Calculated properties

Task: estimate the PBEsol result for antipolar orthorhombic (Pbca) ZrO2 with Al on 12.5% of the cation sites and compensating vacancies on 3.12% of the O sites, with the dopants clustered on neighbouring sites (stress-free, Zr28Al4O62 cell) (remark: not checked against measurements).
Answer: ΔE relative to the polar Pca2_1 phase -3.6 meV per formula unit

Task: estimate the r²SCAN + T-matrix and Boltzmann transport result for Si-site Fe (Fe$_{Si}$) in zinc-blende Ge$_{0.5}$Si$_{0.5}$ (ordered model, q = -2, spin moment 4 μ$_{B}$, without phonon-carrier scattering, n$_{def}$ = 1×10²⁰ cm⁻³) (remark: this method missed its lab check on dopants that give free carriers; leaves out scattering by the defect's spin or reorientation; the real, disordered material conducts heat much less well).
Answer: avg. phonon-defect scattering rate (ΔIFC only, f = 0.5 THz) 0.028 ns⁻¹, avg. phonon-defect scattering rate (ΔIFC only, f = 1 THz) 0.49 ns⁻¹, avg. phonon-defect scattering rate (ΔIFC only, f = 1.5 THz) 3.3 ns⁻¹, avg. phonon-defect scattering rate (ΔIFC only, f = 2 THz) 24 ns⁻¹, avg. phonon-defect scattering rate (ΔIFC only, f = 3 THz) 110 ns⁻¹ and avg. phonon-defect scattering rate (ΔIFC only, f = 4 THz) 68 ns⁻¹

Q: What does HSE06 give for Al-site Pt (Pt$_{Al}$) in alpha-Al$_{2}$O$_{3}$ (charge +2, spin 1/2, about C1 symmetry, nucleus: O with 4 Al at 1.84 to 2.05 Å, 3.46 Å from the atom with the most spin)?
A: The Fermi contact hyperfine coupling a$_{iso}$ of ¹⁷O is -3.99 MHz, the electron–nuclear dipolar coupling constant T for ¹⁷O (A∥ = A$_{iso}$ + 2T) is -5.71 MHz, the electric quadrupole interaction constant eQV_zz/h of O-17 is 2.49 MHz, the η$_{EFG}$ is 0.53, the site spin magnetisation (Voronoi-cell integration) is 0.031 electrons and the s-orbital spin population in the atom's PAW sphere is 0.001 electrons.

Task: estimate the r²SCAN+rVV10 with HSE06 band edges result for Ge-site Be (Be$_{Ge}$) in ordered GeSe$_{0.25}$S$_{0.75}$ in P$\bar{1}$ (ordered alloy, 3-fold S-coordinated 2i site, mean neighbor distance 2.44 Å, growth limit where the defect forms most readily, μ − μ(element) = -1.87 eV for Be and 0 eV for Ge) (remark: a lower state may be missing; not checked against measurements).
Answer: formation energy in the 0 charge state with the Fermi level at the valence band maximum 0.95 eV, formation energy in the -2 charge state with the Fermi level at the valence band maximum 3.95 eV and formation energy for E$_{F}$ in the middle of the band gap 0.95 eV